Ca5Sb2Te2 [C2/m]
functional: r2SCAN meta-GGA
density: 3.50 g/cm³
energy above competing phases: 154 meV/atom
cohesive energy: 3.62 eV/atom

LiSbF4 (lithium tetrafluoroantimonate) [P2_12_12_1], spin polarisation off
functional: r2SCAN+rVV10
density: 4.33 g/cm³
cohesive energy: 4.05 eV/atom

V2GaN MAX phase
functional: r2SCAN meta-GGA
density: 6.61 g/cm³
energy above competing phases: 7 meV/atom
cohesive energy: 5.11 eV/atom
states at Fermi level: 0.68 per eV per atom

NbW2B4 [Immm]
functional: r2SCAN meta-GGA
density: 12.14 g/cm³
energy above competing phases: 8 meV/atom
cohesive energy: 7.27 eV/atom
states at Fermi level: 0.30 per eV per atom

GaSbO2 [P6_3/mmc]
functional: r2SCAN meta-GGA
density: 6.82 g/cm³
energy above competing phases: 200 meV/atom
cohesive energy: 4.16 eV/atom
states at Fermi level: 0.13 per eV per atom

Nd2Co6Ni6Ge8H [P3m1], spin polarisation off
functional: r2SCAN meta-GGA
density: 8.70 g/cm³
states at Fermi level: 0.669 per eV per atom

NaAsS2 [R-3]
functional: r2SCAN meta-GGA
density: 2.74 g/cm³
energy above competing phases: 24 meV/atom
cohesive energy: 3.15 eV/atom
experimental value: NaAsS2 (monoclinic, P21/c): density 2.86 g/cm³ (directly measured density)

AgCdGaSe3 [Cm]
functional: r2SCAN+rVV10
density: 5.65 g/cm³
energy above competing phases: 26 meV/atom
cohesive energy: 3.17 eV/atom

Li2Cd2O3 [C2/m]
functional: r2SCAN meta-GGA
density: 5.77 g/cm³
energy above competing phases: 55 meV/atom
cohesive energy: 3.49 eV/atom

Mg2Pb (magnesium plumbide) [Fm-3m]
functional: r2SCAN meta-GGA
density: 5.33 g/cm³
cohesive energy: 2.25 eV/atom
experimental value: density 5.1 g/cm³ (antifluorite)

CsPd4Bi12 [Im-3]
functional: r2SCAN+rVV10
density: 10.41 g/cm³
energy above competing phases: -3 meV/atom
cohesive energy: 3.12 eV/atom
states at Fermi level: 0.53 per eV per atom

AuCu3-type YPd3
functional: r2SCAN meta-GGA
density: 9.87 g/cm³
cohesive energy: 4.99 eV/atom
states at Fermi level: 0.309 per eV per atom